When YCu2S3 (space group C2/m, No. 12) is calculated with HSE06, the calculated VBM–CBM gap is 0.00 eV.
We ran HSE06 on C8N2F4 (space group P2_12_12_1, No. 19) and found that its calculated VBM–CBM gap is 4.21 eV.
We ran HSE06 on Rb2Pt(SeO3)2 (space group C2/m, No. 12) and found that its calculated VBM–CBM gap is 3.65 eV.
When BaMg2Ag2Sn2 (space group R-3m, No. 166) is calculated with HSE06, the calculated VBM–CBM gap is 0.00 eV.
We ran GW (G0W0 from r2SCAN) on KNdPdO3 (space group C2/m, No. 12) (remark: 4f levels left out) and found that its calculated VBM–CBM gap is 2.32 eV.
We ran r2SCAN+rVV10 on K3TaPo2Se2 (space group Fmm2) and found that its calculated VBM–CBM gap is 1.53 eV.
When Ag2AuV3S6 (space group P-62m, No. 189) is calculated with HSE06, the calculated VBM–CBM gap is 0.14 eV.
When CaCeF6 (space group Fm-3m) is calculated with r2SCAN, the calculated VBM–CBM gap is 3.55 eV.
When HgTc2O8 (space group P-3m1) is calculated with HSE06, the calculated VBM–CBM gap is 4.43 eV.
We ran HSE06 on C22H46N6S2 (space group P-1) and found that its calculated VBM–CBM gap is 5.18 eV.
When SrCaPI (space group R3m, No. 160) is calculated with HSE06, the calculated VBM–CBM gap is 2.31 eV.
We ran HSE06 on C6H4N3Cl (space group P-1, No. 2) and found that its calculated VBM–CBM gap is 3.71 eV.